First-principles data

amorphous Ga-Zn-O with Ga:Zn = 1:2, 24 Ga atoms, pristine structure from quench run 3 by r²SCAN (remark: such values missed their lab check; a learned potential made the glass) => average magnitude of the ⁷¹Ga quadrupole coupling constant C_Q over all Ga atoms 14.0 MHz, mean absolute ⁷¹Ga quadrupolar coupling constant C_Q over the 23 sites coordinated by 4 O atoms 14.3 MHz
transition state of the gas-phase protolysis Ru(C2H5)Cp(CO)2 + PH3 → Ru(PH2)Cp(CO)2 + C2H6, on the S = 0 spin surface by ωB97X-D3(BJ) => H-C distance (forming bond) 1.54 angstrom, Mayer bond order of the forming H-C bond 0.27
rhombohedral LaAlO<sub>3</sub>, calcium replacing lanthanum, lowest-energy configuration for each charge state by HSEsol (remark: rough, as the host's stress is far from linear; not checked against measurements) => Ω<sub>rel</sub> for q = +1 with E<sub>F</sub> at the valence-band maximum -1.4 Å³, relaxation volume in charge state +1 with the Fermi level at the conduction band minimum -3.2 Å³
heavily titanium-doped GaN (P63mc, 2.78% of the gallium replaced, 1.2×10²¹ dopant atoms/cm³), neutral dopants repeated periodically, r2SCAN lattice constants of the undoped host, site symmetry m (C<sub>s</sub>), SOC neglected by TASK on r²SCAN geometries (remark: the same calculation in HSE06 missed its lab check; another form is close in energy, and other methods may prefer it; dopant states pin the Fermi level, so the carrier count is an estimate) => shift of the absorption onset to higher energy on filling the rigid bands of the undoped host with as many electrons 0.316 eV, electron optical mass (pristine host, rigid-band model, same carrier concentration) 0.246 m₀, bare plasma energy for the same number of electrons in the rigid bands of the undoped host 0.641 eV
a-InGaZnO<sub>4</sub>, reaction Ga-O + NH3 → Ga-NH2 + H-O of one molecule with one Ga-O bond, for one 1.91 Å Ga–O bond chosen for a low-energy transition state, attacked Ga bonded to 5 O, leaving O bonded to 2 Ga and 1 In at 104° and 105° to that bond by transition-state theory on r²SCAN+rVV10 (remark: not checked against measurements; a learned potential made the glass; other bonds change too; the search is unsure in glasses with a metal; includes the molecule's move from another atom, where it may react more easily; rough, as the saddle's unstable mode wasn't resolved; no tunnelling or back reaction) => log10 rate coefficient (s⁻¹, molecule already at the bond, 400 °C) 5.4, log10 rate coefficient (s⁻¹, molecule already at the bond, 900 °C) 8.7
HCHO/Mo(110) with 2.3 EtCp nm⁻² preadsorbed, 1.75 nm² surface supercell by r²SCAN+rVV10//rev-vdW-DF2 (remark: the same calculation in rev-vdW-DF2 missed its lab check on clean surfaces) => surface binding energy of the adsorbate, E<sub>b</sub> (negative if bound) -2.67 eV
cassiterite (SnO<sub>2</sub>), zinc replacing tin next to fluorine replacing oxygen, lowest-energy configuration for each charge state by HSEsol (remark: not checked against measurements) => (−1/0) defect level above the top of the valence band 0.88 eV, ∂(ε(0/-1) − E<sub>VBM</sub>)/∂P -3 meV/GPa, pressure dependence of the (0/-1) level depth below E<sub>C</sub>, d(E<sub>C</sub> − E<sub>T</sub>)/dP 56 meV/GPa
H–Si(100)(2×1) with one Si–H bond per dimer atom, gain peak (mostly the Si-H stretch of SiH bonded to three Si; the 2nd highest in wavenumber of 3 such) in the infrared difference spectrum (after less before, reacting groups only, field normal to the surface, 20 cm-1 line width) of the step Si-H* + Ir(acac)3 → Si-Ir(acac)2* + Hacac, 1.2 nm² supercell by r²SCAN+rVV10 (remark: the product may have lower forms) => harmonic vibrational frequency 2208 1/cm